DFT results

DFT (r2SCAN) run on Ba₂SiSe₅ [Cm] (remark: without LO-TO splitting) finished: highest optical phonon frequency at Γ = 460 cm^-1
DFT-LDA run on BaCuAs [P-6m2], on the lattice of BaCuP finished: lowest q = 0 optical phonon frequency ν_opt (minus sign if imaginary) = 112.7 cm^-1
hybrid DFT (HSE06) run on AlZn₃Ni₄ [I4/mmm] finished: elastic constant C33 = 186.0 GPa, elastic constant C44 = 116.8 GPa, Poisson's ratio (Hill) = 0.300, longitudinal sound velocity v_l (polycrystalline) = 5.602 km s⁻¹, polycrystalline transverse sound velocity = 2.993 km s⁻¹, Θ_D (elastic) = 437.2 K
BLYP run on AlZr₂N [R3̄m] finished: near-Fermi-level density of states (DOS, window half-width ≈ 0.2 eV) = 0.397 states/eV per atom, average v_F = 4.321 10⁵ m/s
DFT (PBEsol) run on B₅P₃Sb₂ [R3m], +3% biaxial strain in the (0001) plane (remark: without LO-TO splitting) finished: highest optical phonon frequency at Γ = 774 cm^-1
hybrid DFT (HSE06) run on RuLaCa₂O₆ [P1̄] (remark: not the ground state) finished: calculated bandgap energy = 2.21 eV
hybrid DFT (HSE06) run on TlBiTe2 [R3m] finished: calculated smallest valence-to-conduction band gap at the same k-point = 0.917 eV
BEEF-vdW run on FeRuSrGe₂ [F222] finished: near-Fermi-level density of states (DOS, window half-width ≈ 0.4 eV) = 0.731 states/eV per atom, spin polarization around the Fermi energy = -43.36 %, largest on-site spin moment = 2.054 Bohr magnetons
hybrid DFT (HSE06) run on CoSrO₂ [P3₁21] finished: formation energy from the elements = -2.13 eV/atom
hybrid DFT (HSE06) run on WMoSi2C4 [P3m1] finished: near-Fermi-level density of states (DOS, window half-width ≈ 0.2 eV) = 0.267 states/eV per atom
DFT (r2SCAN) run on MgHgZnS3 [Pmm2] finished: calculated bandgap energy = 1.48 eV
DFT (PBEsol) run on Mg2Cd3Se2Te3 [Imm2] finished: electron effective mass m* = 0.11 m0
hybrid DFT (HSE06) run on HgZnSe₂ [P3m1] finished: calculated bandgap energy = 0.65 eV
DFT (PBEsol) run on Cu₄AuHf [F4̄3m] finished: calculated bandgap energy = 0.00 eV
r²SCAN+SOC run on CuPtAl2 [Pmmm] finished: near-Fermi-level density of states (DOS, window half-width ≈ 0.2 eV) = 0.253 states/eV per atom, average v_F = 8.452 10⁵ m/s
hybrid DFT (HSE06) run on CuNaBa₄O₆ [C2/m] finished: calculated bandgap energy = 2.52 eV